DFT results

We ran ωB97M-V//r2SCAN+rVV10 on bis(N,N'-diisopropylacetamidinato)magnesium adsorbed on α-cristobalite SiO2(101) with 4.9 single silanols per nm² (coverage 0.61 per nm², reacted: MgC16H36N4 (with H2 from the surface, on O), 2 Mg-N bonds opened) (remark: the same calculation in r2SCAN+rVV10 missed its lab check; other products may be lower) and found that its E_ads for reactive adsorption from the gas phase (negative if exothermic) is -3.69 eV.
We ran rev-vdW-DF2//r2SCAN+rVV10 on NO adsorbed on Si(100)-(2×1), with one Cl on each dimer atom (coverage 0.85 per nm², reacted: its N on 2 Si, its O on 1 Si, inserted into a surface bond, and in the surface 2 Si-Si bonds opened) (remark: not checked against measurements; other products may be lower) and found that its E_ads for reactive adsorption from the gas phase (negative if exothermic) is -1.31 eV.
We ran HSE06-D3//r2SCAN+rVV10 on acetic acid adsorbed on amorphous HfO2 with 6.7 F per nm² (coverage 0.84 per nm², reacted: split into C2H3O2 (on Hf) and H (on O), 1 O-H bond opened) (remark: not checked against measurements; one small patch, and a learned potential made the glass; the surface is metastable, as it has a lower form; other products may be lower) and found that its E_ads for reactive adsorption from the gas phase (negative if exothermic) is -1.65 eV.